DFT results

ωB97M-V//r2SCAN+rVV10 predicts that dichlorobis(cyclopentadienyl)hafnium adsorbed on a full inhibitor layer of acetylacetone (enol) (bound by Hacac + OH* → C5H7O2* + H2O; 3.3 per nm²), less one molecule per cell, on a-HfO2 (6.7 OH/nm²) (lateral cell area: 1.19 nm²) (remark: not checked against measurements; one patch of a glass that a learned potential made) has an adsorption energy for molecular (undissociated) adsorption, negative if favorable of -0.78 eV.